DFT results

net reaction Ni(PF3)4 → Ni + 4 PF3 (solid Ni, gas-phase Ni(PF3)4 and PF3) by r²SCAN+rVV10//rev-vdW-DF2 (remark: this method missed its lab check, putting depositions too far uphill) → ΔrG at 200 °C, pi = 1 bar for every gas 0.08 eV, ΔrG at 300 °C, pi = 1 bar for every gas -0.40 eV, ΔrG at 400 °C, pi = 1 bar for every gas -0.87 eV
reaction 1/2 [RhCl(CO)2]2(g) + 1/2 SiH4(g) → Rh(s) + 1/2 SiCl2(g) + 2 CO(g) + H2(g) by RPBE//rev-vdW-DF2 (remark: this method missed its lab check, putting depositions too far uphill) → ΔrG at 200 °C, pi = 1 bar for every gas -0.14 eV